Computed values

[AM05] trigonal Ba₂BO₃Br (No. 164), Ge_B center, 1 in every 6 substituted: M_tot per cell = 1 μB, largest single-site spin moment (m_max) = 0.276 μB
[PBEsol] cubic ZrCo₄Au (No. 216), V_Au[0] center, simulation box of 24 atoms (remark: doubtful): M_tot per cell = 19.71 μB
[AM05] zincblende Si₀.₅Ge₀.₅, Re_Si center, 1 in every 27 substituted (remark: doubtful): M_tot per cell = 0.198 μB, largest single-site spin moment (m_max) = 0.100 μB
[r²SCAN+D4] Rb2Ba3Cu2Sb2S10 (P-1), As substituting for S (next to 1 Sb), 1 in 20: M_tot per cell = 1 μB, largest single-site spin moment (m_max) = 0.413 μB
[r²SCAN] hexagonal alumina (No. 194), V_Al[0] center (6-fold site), simulation box of 40 atoms: M_tot per cell = 3 μB, largest single-site spin moment (m_max) = 0.457 μB
[r²SCAN] orthorhombic NbVO₅ (No. 62), Ge_O center (site 3 of 4), 1 in every 20 substituted: M_tot per cell = 2 μB
[r²SCAN+rVV10] cubic NaRaIrH₆ (No. 216), Oᵢ[0] center, simulation box of 36 atoms: M_tot per cell = 2 μB, largest single-site spin moment (m_max) = 1.368 μB
[PBEsol+SOC] TlSe-type In₀.₅Ga₀.₅Te, Ni_Ga center, 1 in every 8 substituted (remark: doubtful: the moment doesn't fit the electron count, so bands are partly filled on this k-mesh): M_tot per cell = 1.848 μB, largest single-site spin moment (m_max) = 0.859 μB, maximum absolute m_orb over all atomic sites = 0.098 μB
[LDA] γ-gallium selenide, Fe_Se center (site 2 of 2), 1 in every 14 substituted: M_tot per cell = 2 μB, largest single-site spin moment (m_max) = 2.667 μB
[WC] cubic NaMgIrH₆ (No. 216), Au_Mg center, 1 in every 4 substituted: M_tot per cell = 1 μB, largest single-site spin moment (m_max) = 0.272 μB
[SOGGA] GaAl6P4As3 (R3m), neutral As vacancy (site 1 of 3), 42-atom cell (remark: doubtful: the moment doesn't fit the electron count, so bands are partly filled on this k-mesh): M_tot per cell = 0.750 μB, largest single-site spin moment (m_max) = 0.055 μB
[r²SCAN] rhombohedral CsRb₂BiF₆ (No. 146), V_F[0] center (site 1 of 2), simulation box of 40 atoms: M_tot per cell = 0.999 μB, largest single-site spin moment (m_max) = 0.356 μB
[LDA] cubic calcium nitride hydride (No. 227), V_N[0] center, simulation box of 32 atoms (remark: doubtful): M_tot per cell = 0.106 μB, largest single-site spin moment (m_max) = 0.002 μB
[AM05] trigonal TlHgInCl₆ (No. 149), Liᵢ[0] center, simulation box of 27 atoms (remark: doubtful: the moment doesn't fit the electron count, so bands are partly filled on this k-mesh): M_tot per cell = 0.750 μB, largest single-site spin moment (m_max) = 0.097 μB
[PBEsol] cubic Ca₄Ir (No. 221), Fe_Ir center, 1 in every 8 substituted (remark: doubtful): M_tot per cell = 2.743 μB
[r²SCAN] zinc bromide, Zn_Br[0] center in a sheet, simulation box of 36 atoms: M_tot per cell = 1 μB, largest single-site spin moment (m_max) = 0.125 μB
[PBEsol] monoclinic MgV₃O₄F₄ (No. 6), Vac_O[0] center (site 1 of 4), simulation box of 24 atoms: M_tot per cell = 10 μB, largest single-site spin moment (m_max) = 1.635 μB
[r²SCAN] rocksalt zinc oxide, P_O center, 1 in every 27 substituted: M_tot per cell = 1 μB, largest single-site spin moment (m_max) = 0.256 μB
[r²SCAN+rVV10] Sc3InAl3N7 (Cm), Pb substituting for Sc (site 3 of 3), 1 in 9: M_tot per cell = 1 μB, largest single-site spin moment (m_max) = 0.188 μB
[r²SCAN] chalcopyrite silver gallium selenide, Ir_Ag center, 1 in every 8 substituted (remark: doubtful: the moment doesn't fit the electron count, so bands are partly filled on this k-mesh): M_tot per cell = 1.259 μB, largest single-site spin moment (m_max) = 0.710 μB
[PBEsol] rhombohedral Ag₃TaSSe₃ (No. 160), Mg_Ag center, 1 in every 12 substituted: M_tot per cell = 0.926 μB, largest single-site spin moment (m_max) = 0.183 μB
[PBEsol] cubic LiSr₄B₃N₆ (No. 229), V_B[0] center, simulation box of 28 atoms: M_tot per cell = 1 μB, largest single-site spin moment (m_max) = 0.199 μB
[PBEsol] CaBe2Ge2-type CeNi₂As₂, V_Ni[0] center (5-fold site), simulation box of 30 atoms: M_tot per cell = 0.194 μB, largest single-site spin moment (m_max) = 0.112 μB
[optB88-vdW] monoclinic Li₂NbO₃ (No. 12), vanadium dopant on a Nb site, 1 in every 6 substituted: M_tot per cell = 2 μB, largest single-site spin moment (m_max) = 1.654 μB